DD-PBE0 on HSE06 geometries run on monoclinic hafnium oxide in P2_1/c, no. 14, La_Hf–W_Hf, charge -1, spin 1, about C1 symmetry, nucleus: Hf with 7 O at 2.04 to 2.24 Å, 3.49 Å from the atom with the most spin (remark: hardly checked against measurements for such a metal; the isotropic part lacks core polarization) finished: A_iso(¹⁷⁷Hf) = 4.90 MHz, dipolar ¹⁷⁷Hf hyperfine coupling constant T (A∥ = a_iso + 2T) = 0.23 MHz